DFT results

1. (11-20) rhombohedral NiTiSi4 surface (R-3m), d_slab = 5.5 Å: vdW-DF-cx (remark: doubtful: it includes the strain energy of another functional's geometry) γ_surf 1.87 J/m²